Ti5Os [C2/m] was studied in r²SCAN, where its mean imaginary relative permittivity ε″ due to interband transitions in the 800–2500 nm range equals 36.0, its average 700–1350 nm optical absorption per particle volume for a small spherical nanoparticle in water equals 5.2 μm² per μm³ and its average 400–700 nm optical absorption per particle volume for a small spherical nanoparticle in water equals 9.9 μm² per μm³.
Sc2N [R-3m] was studied in r²SCAN, where its r2SCAN square-wire resistivity ρ (w = 8 nm, T = 300 K, any SOC correction included) equals 34.0 uOhm cm, its Drude relaxation time at 300 K (r2SCAN, with any spin-orbit correction) equals 12.2 fs, its r2SCAN Ziman electron-phonon resistivity at 77 K, SOC-corrected where applicable equals 2.03 uOhm cm, its plasma frequency ω_p (r²SCAN, with any spin-orbit correction) equals 3.54 eV, its (1/ρ)(dρ/dT) of the phonon-limited resistivity at 300 K in r2SCAN with any SOC correction equals 0.439 % per K and its resistivity anisotropy ρ_max/ρ_min equals 3.95.
Within r²SCAN, Ba2NpO5 [C2/c] is found to have a theoretical lowest direct bandgap of 1.94 eV.
Within isotropic Eliashberg theory in PBEsol, Pd7AuAs2 [I4/mmm] is found to have a superconducting transition temperature from isotropic Eliashberg theory of 0.0 K.
Within r²SCAN, Ti4SiC2 [Cmcm] is found to have a density of 4.43 g/cc, a formation energy with respect to competing phases of 143 meV/atom, an E_coh of 6.30 eV per atom and a density of states at the Fermi level of 0.41 per eV per atom.
A (103)-oriented surface of DyPt2Si2 [P4/nmm] was studied in r²SCAN, where its electron work function equals 4.31 eV.
SrPd2Zn9 [I41/amd] was studied in r²SCAN, with independent particles, where its thin-film extinction coefficient (k) at λ = 365 nm equals 2.81 and its film n at 365 nm equals 1.57.
Within r²SCAN, a (10-11)-oriented surface of hexagonal manganese monoarsenide is found to have an electron work function of 4.11 eV.
Within r²SCAN, static, by perturbation theory, TlMgAsO4·6H2O [Pmn21] is found to have a largest static nonlinear optical coefficient d for parallel polarisations of 2.04 pm/V and a powder-averaged static SHG coefficient of 1.10 pm/V.
HfTiN [Cmmm] (elements: metals) was studied in r²SCAN, where its lowest formation energy of an A_B + B_A antisite defect pair equals 0.40 eV.
Within r²SCAN, Ta2Al4C5 [R-3m] is found to have a √⟨v_F²⟩ of 5.38 10⁵ m/s, an ω_p (E ∥ a) of 3.52 eV, a plasma frequency along the b axis of 3.52 eV and a plasma energy along the c direction of 0.99 eV.
Within r²SCAN, a (110)-oriented surface of Tc5Si3 [I4/mcm] is found to have a surface energy γ of 2.32 J m-2.